At the HSE06-D3(BJ)//r2SCAN+rVV10 with a ωB97M-V cluster correction level, the etch step (*N)SiF3 + HCl(g) + NH3(g) → *NH + NH3(g) + SiClF3(g) (HCl breaking the last Si-N back bond, with NH3 as the proton's relay; once the site has reacted with 2 HF) on NH2/NH-terminated β-Si3N4(0001) (6.0 NH2/nm², 6.0 NH/nm²) (1.50 nm² cell) (remark: not checked against measurements) shows a net energy change from isolated reactants to isolated products of -0.09 eV, an E(adsorbed products) − E(separated reactants) of -1.42 eV and a product desorption energy (total for both gas molecules) of 1.34 eV.